We ran GGA-PBE on tetragonal CsMn4As3 (P4/mmm, #123) and found that its average volume per atom is 23 A^3/atom. We ran HSE on hexagonal RbBaYF6 (P-6, #174) and found that its average volume per atom is 16 A^3/atom. We ran r2SCAN+U on Li2BeCo2F8 (I212121) and found that its average volume per atom is 11 A^3/atom. When orthorhombic NH4H2PS2 (Cmme, #67) is calculated with r2SCAN+D4, the average volume per atom is 12 A^3/atom.